{"compound": "hydroxylated (0001) surface of α-Al2O3 with a bridging OH density of 15.3 nm⁻²", "system": "Cl atom (bonded to In; accepting an H bond from O; one of 3 alike) of intact adsorbed InCl3, areal coverage of 0.73 per square nanometer", "method": "r2SCAN+rVV10", "interatomic distance between bonded Cl and In atoms [angstrom]": 2.40, "H···A contact length of the accepted hydrogen bond (D = O) [angstrom]": 2.08, "perpendicular height above the outermost heavy atom of the adsorbate-free substrate [angstrom]": 2.9}